cation-anion co-doped m-HfO2 (P21/c), V on 12.5% of cation sites, N on 6.25% of anion sites, zero stress, one Hf28V4O60N4 special quasirandom structure (SQS) by r2SCAN+rVV10 => ECN(V) 3.6